Simulation summary

ZnAlLi2 (F-43m, #216) (periodic 1/1 multilayer) was studied in PET-MAD-S 1.6 (machine-learned potential), where its bulk modulus equals 43 GPa.
Within PET-OMat-S (machine-learned potential), TiTaC2 (R3m, #160) is found to have an E_f of -0.19 eV per atom.
TiOS (P2_13, #198) was studied in DFT-LDA, where its harmonic average of the effective mass of holes over crystal directions equals 0.632 m₀.
Within DFT (PBEsol), vacancy-ordered double perovskite cesium hexaiodotellurate(IV) (remark: without LO-TO splitting) is found to have a highest Γ-point phonon frequency of 162 cm^-1.